Q: What does OFR2 give for NbRh [P2/m]?
A: The DOS near E$_F$ (about ±0.4 eV) is 0.970 states/eV per atom.

Task: estimate the r²SCAN+rVV10 result for a Sn dopant on a Ga site (Sn$_\text{Ga}$) (site 2 of 2) in tetragonal Ga$_3$V [I4/mmm, No. 139] (1 of 27 replaced).
Answer: DOS near E$_F$ (about ±0.4 eV) 0.286 states/eV per atom

Q: What does PBEsol give for FeCoNi4 [Pmm2]?
A: The DOS near E$_F$ (about ±0.4 eV) is 1.124 states/eV per atom, the spin polarization P close to the Fermi level is -55.50 % and the largest atomic spin magnetic moment is 2.643 μB.

Task: estimate the rVV10 result for Br substituting for Se (4-fold site) in Te3Se4 [C2/m] (1 in 20).
Answer: DOS near E$_F$ (about ±0.4 eV) 0.281 states/eV per atom

Task: estimate the r²SCAN result for cubic Bi$_5$S$_8$ [F$\bar{4}$3m, No. 216].
Answer: DOS near E$_F$ (about ±0.4 eV) 0.295 states/eV per atom

Q: What does r²SCAN give for a Co dopant on a Ni site (Co$_\text{Ni}$) in rhombohedral NiCa$_4$ [R$\bar{3}$m, No. 166] (1 of 7 replaced)?
A: The DOS near E$_F$ (about ±0.4 eV) is 0.704 states/eV per atom.

Q: What does PBEsol give for an Ag dopant on a Pt site (Ag$_\text{Pt}$) (next to 4 Co and 8 Fe) in monoclinic Pt$_3$CoFe$_4$ [C2/m, No. 12] (1 of 12 replaced)?
A: The DOS near E$_F$ (about ±0.4 eV) is 0.898 states/eV per atom, the spin polarization P close to the Fermi level is -34.52 %, the net magnetic moment of the simulation cell (spin only) is 53.79 μB and the largest atomic spin magnetic moment is 2.798 μB.

Task: estimate the rev-vdW-DF2 result for monoclinic TiSn$_2$Te$_5$Se [Cm, No. 8].
Answer: DOS near E$_F$ (about ±0.4 eV) 0.697 states/eV per atom and mixing energy relative to Sn$_2$TiSe$_6$ and Sn$_2$TiTe$_6$ in the P$\bar{3}$1m structure -4.034 meV atom⁻¹